First-principles data

GW (G0W0 from r2SCAN) predicts that CaGa$_{2}$Te$_{4}$ (space group #66) has a computed band gap of 1.25 eV. DFT (r2SCAN) gives Fe$_{3}$Si (space group #139) a computed band gap of 0.00 eV. When Fe3Si (Fm-3m) is measured, the band gap is 0 eV (metallic, no gap). DFT (r2SCAN) predicts that NaSrAs (space group F-43m) has a computed band gap of 1.79 eV. HSE06+D3(BJ) gives ordered GaSe$_{0.75}$S$_{0.25}$ (space group #8) a computed band gap of 1.77 eV. BEEF-vdW predicts that SrMgSi$_{3}$ (space group #119) has a computed band gap of 0.00 eV. HSEsol+SOC predicts that TaWMo$_{2}$As$_{4}$ (space group #38) (keeping the TaWMo$_{2}$P$_{4}$ lattice) has a computed band gap of 0.00 eV. hybrid DFT (HSE06) gives BaMgOPo (space group #186) (+3% (0001) biaxial strain) a computed band gap of 2.61 eV. hybrid DFT (HSE06) predicts that NaLiMgTe$_{2}$ (space group #156) has a computed band gap of 2.72 eV. DFT (r2SCAN) gives LaMo2Si2C (space group P4/mmm) (+0.8% uniaxial strain along [110]) a computed band gap of 0.00 eV. hybrid DFT (HSE06) gives wurtzite-stannite Cu$_{2}$ZnSnS$_{4}$ a computed band gap of 1.28 eV. ωB97X predicts that GaAl$_{2}$P$_{2}$As (space group #156) (uniaxial strain ε = +1% along [11$\bar{2}$0]) has a computed band gap of 6.55 eV. hybrid DFT (HSE06) predicts that MgV$_{2}$O$_{6}$ (space group #12) has a computed band gap of 4.26 eV.